{"compound": "TiTaNi6", "space_group": "No. 187", "method": "r²SCAN", "ħω_p (intraband, unscreened) [eV]": 3.04, "smallest eigenvalue of the unscreened plasma frequency tensor [eV]": 2.45, "energy of the lowest plasmon mode [eV]": 15.72, "opaque-surface solar absorptance α_sol [%]": 39, "luminous transmittance of a 10 nm thick film [%]": 9, "bandwidth of hyperbolic dispersion [eV]": 0.16}
{"compound": "Ti2Ni2Sn", "space_group": "No. 65", "method": "r²SCAN", "ħω_p (intraband, unscreened) [eV]": 3.98, "smallest eigenvalue of the unscreened plasma frequency tensor [eV]": 2.33, "energy of the lowest plasmon mode [eV]": 15.41, "opaque-surface solar absorptance α_sol [%]": 43, "luminous transmittance of a 10 nm thick film [%]": 20, "bandwidth of hyperbolic dispersion [eV]": 0.00}
{"compound": "Pd3AuBi2Sb6", "space_group": "R-3", "method": "r²SCAN", "ħω_p (intraband, unscreened) [eV]": 3.38, "energy of the lowest plasmon mode [eV]": 15.37, "Q_LSP (−ε′/ε″) at 633 nm": 0.09, "opaque-surface solar absorptance α_sol [%]": 36, "luminous transmittance of a 10 nm thick film [%]": 13, "bandwidth of hyperbolic dispersion [eV]": 0.00}
{"compound": "L12 ScRh3", "method": "r²SCAN", "ħω_p (intraband, unscreened) [eV]": 5.98, "energy of the lowest plasmon mode [eV]": 9.65, "Q_LSP (−ε′/ε″) at 633 nm": 0.96, "opaque-surface solar absorptance α_sol [%]": 29, "luminous transmittance of a 10 nm thick film [%]": 21, "mean imaginary dielectric constant ε₂ due to interband transitions at wavelengths of 800 to 2500 nm": 61}
{"compound": "LaYGeS", "space_group": "No. 160", "method": "r2SCAN+rVV10", "ħω_p (intraband, unscreened) [eV]": 1.99, "smallest eigenvalue of the unscreened plasma frequency tensor [eV]": 1.72, "energy of the lowest plasmon mode [eV]": 13.15, "opaque-surface solar absorptance α_sol [%]": 62, "luminous transmittance of a 10 nm thick film [%]": 46, "bandwidth of hyperbolic dispersion [eV]": 0.00}
{"compound": "LaCuAs2", "space_group": "No. 129", "method": "r²SCAN", "ħω_p (intraband, unscreened) [eV]": 5.03, "smallest eigenvalue of the unscreened plasma frequency tensor [eV]": 0.84, "energy of the lowest plasmon mode [eV]": 15.10, "opaque-surface solar absorptance α_sol [%]": 48, "luminous transmittance of a 10 nm thick film [%]": 37, "bandwidth of hyperbolic dispersion [eV]": 1.14}
{"compound": "La2Pd5P2", "space_group": "P4/mmm", "method": "r²SCAN", "ħω_p (intraband, unscreened) [eV]": 2.52, "energy of the lowest plasmon mode [eV]": 13.03, "opaque-surface solar absorptance α_sol [%]": 47, "luminous transmittance of a 10 nm thick film [%]": 22, "bandwidth of hyperbolic dispersion [eV]": 0.00, "mean imaginary dielectric constant ε₂ due to interband transitions at wavelengths of 800 to 2500 nm": 34}
{"compound": "MnRuRhSn", "space_group": "No. 216", "method": "r²SCAN", "ħω_p (intraband, unscreened) [eV]": 3.95, "energy of the lowest plasmon mode [eV]": 18.09, "opaque-surface solar absorptance α_sol [%]": 49, "luminous transmittance of a 10 nm thick film [%]": 24, "mean imaginary dielectric constant ε₂ due to interband transitions at wavelengths of 800 to 2500 nm": 21}
{"compound": "Y2Ir3PdSi4", "space_group": "No. 115", "method": "r²SCAN", "ħω_p (intraband, unscreened) [eV]": 4.07, "smallest eigenvalue of the unscreened plasma frequency tensor [eV]": 2.29, "energy of the lowest plasmon mode [eV]": 19.24, "Q_LSP (−ε′/ε″) at 633 nm": 0.46, "opaque-surface solar absorptance α_sol [%]": 41, "luminous transmittance of a 10 nm thick film [%]": 34}
{"compound": "Sc2TiPd9", "space_group": "No. 123", "method": "r²SCAN", "ħω_p (intraband, unscreened) [eV]": 3.88, "energy of the lowest plasmon mode [eV]": 9.17, "opaque-surface solar absorptance α_sol [%]": 43, "luminous transmittance of a 10 nm thick film [%]": 14, "bandwidth of hyperbolic dispersion [eV]": 0.00, "mean imaginary dielectric constant ε₂ due to interband transitions at wavelengths of 800 to 2500 nm": 15}
{"compound": "Ca2Ir2InAl3", "space_group": "No. 8", "method": "r²SCAN", "ħω_p (intraband, unscreened) [eV]": 4.49, "smallest eigenvalue of the unscreened plasma frequency tensor [eV]": 2.47, "energy of the lowest plasmon mode [eV]": 13.87, "Q_LSP (−ε′/ε″) at 633 nm": 0.73, "opaque-surface solar absorptance α_sol [%]": 41, "luminous transmittance of a 10 nm thick film [%]": 42}
{"compound": "CoNi2", "space_group": "No. 141", "method": "r²SCAN", "ħω_p (intraband, unscreened) [eV]": 6.68, "smallest eigenvalue of the unscreened plasma frequency tensor [eV]": 6.51, "energy of the lowest plasmon mode [eV]": 11.62, "Q_LSP (−ε′/ε″) at 633 nm": 0.52, "opaque-surface solar absorptance α_sol [%]": 27, "luminous transmittance of a 10 nm thick film [%]": 18}